First-principles data

the reaction Ru(chd)(CO)3* → Ru(cyclo[CH2CHCHCHCHCH])(CO)3* + H* on Al-terminated RuAl(100) precovered with 4.3 C2H5 per nm² (1.61 nm² cell, chd: 1,3-cyclohexadiene) was studied in RPBE//rev-vdW-DF2 (remark: the barrier may be too high, as the path starts above the reactants' lowest state; no saddle was found on the path; the reactant is unbound in this method, so this means little), where its barrier along the proposed path, relative to the adsorbed reactant equals 3.82 eV.

Within optB88-vdW//rev-vdW-DF2, the loss of one Cl atom from adsorbed Zn(C₂H₅)₂Cl to the W(110) surface, leaving Zn(C₂H₅)₂* and Cl* (remark: the same calculation in rev-vdW-DF2 missed its lab check; a bond is so stretched that an adsorbate may be little more than its pieces; no saddle, as the path falls straight to the products; the top lies below the separated reactants or products) is found to have a barrier along the proposed path, relative to the adsorbed reactant of -0.05 eV.

Within RPBE//rev-vdW-DF2, the reaction Zr(CH3O)(MeCp)2(CH2)* → Zr(CH3O)(MeCp)2* + CH2* on Al-terminated D023-ZrAl3(110) (remark: no saddle, and the path may rise further) is found to have a barrier along the proposed path, relative to the adsorbed reactant of 1.00 eV.

the reaction Sc(Me-amd)3* → Sc(Me-amd)2* + Me-amd* on Al/Sc-terminated Al3Sc(111) precovered with 6.9 CH3 per nm² (2.03 nm² cell, Me-amd: N,N'-dimethylacetamidinate) was studied in rev-vdW-DF2 (remark: this method missed its lab check on clean surfaces' barriers; the layer rearranges into a higher form than its reference, and a lower one may exist; no saddle, and the path may rise further), where its barrier along the proposed path, relative to the adsorbed reactant equals 1.26 eV and its apparent barrier along the proposed path, referenced to the gas-phase reactant equals 0.39 eV.